Computed values

With DFT (PBEsol), we obtain for a Bi atom occupying a S lattice site (Bi_S) (site 2 of 2) in 4H-zinc monosulfide (1 in 16) a substitution energy of 3.66 eV.
Calculations on Mg2ZnTe3 (space group No. 9) with PET-MAD-S 1.6 (machine-learned potential) yield an atomic volume of 31.9 Å3/atom.
Calculations on a 2D form of CaBi2S4 (space group No. 166) (2 layers) with rVV10 yield a conduction band minimum below the vacuum level of 5.14 eV.
Calculations on Ti substituting for Nb (site 3 of 5) in TaNb12Sb3 (space group Pmmm) (4.17% Ti) with TM yield a density of states N(E) averaged over approximately EF ± 0.4 eV of 0.812 states/eV per atom.
Calculations on NbNiAs (space group No. 62) with DFT (PBEsol) yield a formation energy from the elements of -0.61 eV per atom.
With hybrid DFT (HSE06), we obtain for a (11-20)-oriented ordered Hg0.5Zn0.5S surface (space group No. 160) (4.0 Å film) an ionization potential (IP) of 6.50 eV.
With rMS-RPBEl, we obtain for YGeS (space group No. 129) a density of states N(E) averaged over approximately EF ± 0.2 eV of 0.337 states/eV per atom.
Calculations on zincblende magnesium selenide with DD-r²SCANH yield a calculated maximum bandgap in the neighbourhood of the Fermi energy of 4.637 eV and a calculated highest occupied to lowest unoccupied eigenvalue gap of 4.637 eV. Experimentally, it has a band gap of 4.05 eV (zinc blende, 300 K).